- ordered BeS₀.₅Se₀.₅ (I4̄2d), -3% (100) biaxial strain, out-of-plane dimension fixed: hybrid DFT (HSE06) (remark: doubtful) CBM effective mass 0.33 m0
- CaN6 (Fddd), -2.4% biaxial strain in the (100) plane: DFT-PBEsol CBM effective mass 0.80 m0
- TiSnCl₆ (Fm3̄m): optB86b-vdW (remark: doubtful) CBM effective mass 3.19 m0
- Mg2GaAl3O8 (R3m), -2.4% biaxial strain in the (10-10) plane: DFT (r2SCAN) CBM effective mass 0.38 m0
- Ga4PAsSb2 (Amm2): DFT (r2SCAN) CBM effective mass 0.05 m0
- C₄H₈N₂O₂Se (P1̄): r2SCAN+D3(BJ)-ATM (remark: doubtful) CBM effective mass 3.74 m0
- TaYMgPbO₆ (F4̄3m): rMS-RPBEl CBM effective mass 0.83 m0
- FeMgRbCsH₆ (P3m1): DFT (LDA) CBM effective mass 2.33 m0
- ordered Sr₀.₈Ba₀.₂O (I4/m): DFT (r2SCAN) (remark: doubtful) CBM effective mass 0.52 m0
- C₇H₈S (P2₁): SCC-DFTB+LJ (tight binding) (remark: doubtful) CBM effective mass 8.96 m0
- ordered GaSe₀.₇₅S₀.₂₅ (P6₃mc): DFT (r2SCAN) (remark: doubtful) CBM effective mass 0.18 m0
- C₁₃H₁₀N₄O₅ (C2), at a pressure of 1.5 GPa: r2SCAN+D3(BJ)-ATM (remark: doubtful) CBM effective mass 3.05 m0